compound & symmetry & method & result \\
\hline
K4P2O6·4H2O & Cc & r²SCAN & 46 component of the elastic stiffness tensor in Voigt notation -3.5 GPa \\
Ga5P3Se2S & Pmm2 & r²SCAN & 44 component of the elastic stiffness tensor in Voigt notation 38.9 GPa; 55 component of the elastic stiffness tensor in Voigt notation 50.6 GPa; 66 component of the elastic stiffness tensor in Voigt notation 18.6 GPa \\
Ca2NiZn2 & C2/m & r²SCAN & 44 component of the elastic stiffness tensor in Voigt notation 23.0 GPa; 55 component of the elastic stiffness tensor in Voigt notation 18.0 GPa; 66 component of the elastic stiffness tensor in Voigt notation 19.8 GPa; 15 component of the elastic stiffness tensor in Voigt notation -1.2 GPa; 25 component of the elastic stiffness tensor in Voigt notation 6.5 GPa; 35 component of the elastic stiffness tensor in Voigt notation -5.2 GPa \\
Tm2Rh3Ge5 & C2/c, No. 15 & r²SCAN & 46 component of the elastic stiffness tensor in Voigt notation -4.2 GPa \\
CoIr5Al6 & Cmmm & r²SCAN & 11 component of the elastic stiffness tensor in Voigt notation 417 GPa; 12 component of the elastic stiffness tensor in Voigt notation 126 GPa; 13 component of the elastic stiffness tensor in Voigt notation 158 GPa; 22 component of the elastic stiffness tensor in Voigt notation 417 GPa; 23 component of the elastic stiffness tensor in Voigt notation 157 GPa; 33 component of the elastic stiffness tensor in Voigt notation 400 GPa \\
tusionite (MnSn(BO3)2) & - & r2SCAN+U & 15 component of the elastic stiffness tensor in Voigt notation 2.8 GPa \\
Sc2V2O7 & Fd-3m & r2SCAN+U & 11 component of the elastic stiffness tensor in Voigt notation 417 GPa; 12 component of the elastic stiffness tensor in Voigt notation 126 GPa; 44 component of the elastic stiffness tensor in Voigt notation 80.0 GPa \\
Rh2O3 & Pbcn & r²SCAN & 11 component of the elastic stiffness tensor in Voigt notation 427 GPa; 12 component of the elastic stiffness tensor in Voigt notation 160 GPa; 13 component of the elastic stiffness tensor in Voigt notation 152 GPa; 22 component of the elastic stiffness tensor in Voigt notation 424 GPa; 23 component of the elastic stiffness tensor in Voigt notation 230 GPa; 33 component of the elastic stiffness tensor in Voigt notation 439 GPa \\